Computed values

Within r2SCAN+rVV10, C38H38O2 (P-1) is found to have a mean Bader charge (C) of 0.03 e, a mean Bader charge (H) of 0.03 e and a mean Bader charge (O) of -1.17 e.
Within r2SCAN, AlAg3Ba3 (C2/m) is found to have a mean Bader charge (Ba) of 1.12 e, a mean Bader charge (Ag) of -1.24 e and a mean Bader charge (Al) of 0.35 e.
Within r2SCAN+U, CoCr(BO3)2 (R-3) is found to have a mean Bader charge (Co) of 1.63 e, a mean Bader charge (Cr) of 1.95 e, a mean Bader charge (B) of 2.43 e and a mean Bader charge (O) of -1.41 e.
Within r2SCAN, Sn2TlSbO8 (Cmmm) is found to have a mean Bader charge (Tl) of 1.75 e, a mean Bader charge (Sn) of 2.61 e, a mean Bader charge (Sb) of 3.11 e and a mean Bader charge (O) of -1.26 e.
InCs2As (Amm2) was studied in r2SCAN+rVV10, where its mean Bader charge (Cs) equals 0.68 e, its mean Bader charge (In) equals -0.08 e and its mean Bader charge (As) equals -1.27 e.
Within r2SCAN, GaInLa6 (P4/mmm) is found to have a mean Bader charge (La) of 0.56 e, a mean Bader charge (In) of -1.71 e and a mean Bader charge (Ga) of -1.68 e.
Pt6Co2V (Fmmm) was studied in r2SCAN, where its mean Bader charge (V) equals 1.42 e, its mean Bader charge (Co) equals 0.56 e and its mean Bader charge (Pt) equals -0.42 e.
Within r2SCAN, InAuO2 (P6_3/mmc) is found to have a mean Bader charge (Au) of 0.41 e, a mean Bader charge (In) of 1.97 e and a mean Bader charge (O) of -1.19 e.
Within r2SCAN, In3Au4Sb3 (P3m1) is found to have a mean Bader charge (Au) of -0.74 e, a mean Bader charge (In) of 0.68 e and a mean Bader charge (Sb) of 0.31 e.
Within r2SCAN, CoRh2InB (P4/mmm) is found to have a mean Bader charge (Co) of 0.25 e, a mean Bader charge (Rh) of -0.42 e, a mean Bader charge (In) of 0.76 e and a mean Bader charge (B) of -0.16 e.
Within r2SCAN, CsPtUO6 (Imma) is found to have a mean Bader charge (Cs) of 0.91 e, a mean Bader charge (Pt) of 1.93 e, a mean Bader charge (U) of 3.01 e and a mean Bader charge (O) of -0.98 e.
Within r2SCAN+rVV10, C11H18O3S2 (C2) is found to have a mean Bader charge (C) of 0.25 e, a mean Bader charge (H) of 0.04 e, a mean Bader charge (O) of -1.15 e and a mean Bader charge (S) of -0.02 e.
AuPd3Sr4 (Pmm2) was studied in r2SCAN, where its mean Bader charge (Sr) equals 1.32 e, its mean Bader charge (Pd) equals -1.32 e and its mean Bader charge (Au) equals -1.30 e.
Within r2SCAN, Zn5Au4Ta (P4/mmm) is found to have a mean Bader charge (Ta) of 0.55 e, a mean Bader charge (Au) of -0.59 e and a mean Bader charge (Zn) of 0.36 e.
Mo3BaTe3 (P6_3/m) was studied in r2SCAN+rVV10, where its mean Bader charge (Ba) equals 1.37 e, its mean Bader charge (Mo) equals 0.42 e and its mean Bader charge (Te) equals -0.87 e.
Within r2SCAN, AuIr2Hf (P4/mmm) is found to have a mean Bader charge (Hf) of 1.92 e, a mean Bader charge (Ir) of -0.68 e and a mean Bader charge (Au) of -0.56 e.
Within r2SCAN+rVV10, HfInSe2 (R3m) is found to have a mean Bader charge (In) of 0.37 e, a mean Bader charge (Hf) of 1.95 e and a mean Bader charge (Se) of -1.16 e.
Within r2SCAN+rVV10, NbFrTe3 (P6_3mc) is found to have a mean Bader charge (Fr) of 0.79 e, a mean Bader charge (Nb) of 1.35 e and a mean Bader charge (Te) of -0.71 e.
Within r2SCAN+rVV10, PtTe (P42/mmc) is found to have a mean Bader charge (Pt) of -0.37 e and a mean Bader charge (Te) of 0.37 e.
Within r2SCAN, Pd9MnTe2 (P4/mmm) is found to have a mean Bader charge (Mn) of 0.95 e, a mean Bader charge (Pd) of -0.19 e and a mean Bader charge (Te) of 0.36 e.
Ir2RuSr6O12 (C2/m) was studied in r2SCAN, where its mean Bader charge (Sr) equals 1.60 e, its mean Bader charge (Ru) equals 1.88 e, its mean Bader charge (Ir) equals 1.75 e and its mean Bader charge (O) equals -1.25 e.
PtCa2N2 (I4/mmm) was studied in r2SCAN, where its mean Bader charge (Ca) equals 1.49 e, its mean Bader charge (Pt) equals -0.07 e and its mean Bader charge (N) equals -1.45 e.
Within r2SCAN, Ba2Li5As3 (Cmc2_1) is found to have a mean Bader charge (Li) of 0.86 e, a mean Bader charge (Ba) of 1.26 e and a mean Bader charge (As) of -2.27 e.
ZnMoO4 (P-1) was studied in r2SCAN, where its mean Bader charge (Zn) equals 1.46 e, its mean Bader charge (Mo) equals 2.75 e and its mean Bader charge (O) equals -1.05 e.